Calculated properties

| formula | space group | case | functional | remark | result |
|---|---|---|---|---|---|
| monoclinic HfO2 | P21/c | F on O's site next to Mg on Hf's site | PBE0 | the host may rearrange around F_O–Mg_Hf(+1) | Eb (energy cost of separating the pair) for (F_{O}–Mg_{Hf})⁺ formed from F_{O}⁺ + Mg_{Hf}⁰ 0.54 eV |
| monoclinic zirconia | P2_1/c, monoclinic | Nb_{Zr}-Sr_{Zr} | DFT-HSE06 | - | Eb (energy cost of separating the pair) for Fermi energy at mid-gap 0.58 eV; Eb (energy cost of separating the pair) for Fermi energy at the conduction band edge -0.25 eV |
| HZO | Pc, monoclinic | F_{O}-Vac_{Zr}, ordered arrangement of the alloy atoms | DFT-r2SCAN | F_O–v_Zr can rearrange into a lower defect; v_Zr can rearrange into a lower defect | Eb (energy cost of separating the pair) for (F_{O}–Vac_{Zr})⁻ formed from F_{O}⁺ + Vac_{Zr}²⁻ 1.05 eV; Eb (energy cost of separating the pair) for (F_{O}–Vac_{Zr})³⁻ formed from F_{O}⁺ + Vac_{Zr}⁴⁻ 1.55 eV |
| alpha-quartz silica | - | As_{Si}-Mg_{Si} | DFT-HSE06 | the host may rearrange around As_Si–Mg_Si(+1); the host may rearrange around Mg_Si(0) | Eb (energy cost of separating the pair) for (As_{Si}–Mg_{Si})⁺ formed from As_{Si}⁺ + Mg_{Si}⁰ 0.99 eV |